Calculated properties

- hydroxylated hexagonal La2O3(0001), with 10.0 OH per nm², O atom (bonded to H and C, and to La of the surface; donating an H bond to O) of intact adsorbed hexafluoroacetylacetone (enol), coverage 0.83 per nm²: r²SCAN on r²SCAN+rVV10 geometries (remark: one of several forms of this termination; the surface is metastable, as it has a lower form; a bond of the surface opens; a little less sure, as it converged slowly) Bader charge on core-ionised O, counting the hole's positive charge -0.75 e, core-hole-induced increase in the adsorbate's Bader electron count (overestimates CT) 0.21
- monoclinic ZrO$_2$, Si$_{Zr}$–Ti$_{Zr}$ center, charge 0, atom: O with 1 Si at 1.66 Å, 1 Zr at 2.20 Å and 1 Ti at 2.25 Å, 1.7 Å from the defect: r2SCAN ground-state Bader charge of O -1.46 e, change in O Bader charge relative to the perfect crystal -0.16 e
- am-HfO$_2$ with a surface OH concentration of 6.7 per nm², surface O atom (bonded to H and Hf, and to Ta of the adsorbate; donating an H bond to O; 1.5 Å below the adsorbate-free surface's top heavy atom) beside intact adsorbed TaF5, at a coverage of 0.84/nm²: r²SCAN on r²SCAN+rVV10 geometries (remark: one small patch, and a learned potential made the glass) ground-state Bader charge of O -1.32 e, Bader charge on core-ionised O, counting the hole's positive charge -0.81 e
- a-SiO$_2$ (4.1 F/nm²), O atom (bonded to C and Si; one of 3 alike) of intact adsorbed (3-aminopropyl)triethoxysilane, at a coverage of 0.69/nm²: r²SCAN on r²SCAN+rVV10 geometries (remark: one small patch, and a learned potential made the glass; the surface is metastable, as it has a lower form) ground-state Bader charge of O -1.40 e, Bader charge on core-ionised O, counting the hole's positive charge -0.79 e, core-hole-induced increase in the adsorbate's Bader electron count (overestimates CT) 0.05, range (max − min) of O 1s shifts over like atoms in the initial-state approximation 0.26 eV
- α-Al$_2$O$_3$ in R-3c, Cl$_{O}$–La$_{Al}$ center, defect charge of +1: r2SCAN average partial charge from Bader analysis of 2 oxygen atoms 2.2 Å away from the defect center -1.58 e, average partial charge from Bader analysis of 2 oxygen atoms 2.3 Å away from the defect center -1.62 e, net atomic charge from Bader analysis for one Al atom 2.5 Å from the center of the defect 2.49 e, net atomic charge from Bader analysis for one Al atom 2.6 Å from the center of the defect 2.50 e, net atomic charge from Bader analysis for one O atom 2.7 Å from the center of the defect -1.66 e, net atomic charge from Bader analysis for one Al atom 3.1 Å from the center of the defect 2.49 e